Calculated properties

Task: estimate the HSE06 with spin–orbit coupling result for holes in BaLaGaS4 (P2_1/m).
Answer: Seebeck coefficient α for a doping density of 1e+18/cm³ at 900 K 661 μV/K, Seebeck coefficient α for a doping density of 1e+19/cm³ at 900 K 463 μV/K, Seebeck coefficient α for a doping density of 1e+20/cm³ at 900 K 267 μV/K and Seebeck coefficient α for a doping density of 1e+21/cm³ at 900 K 90 μV/K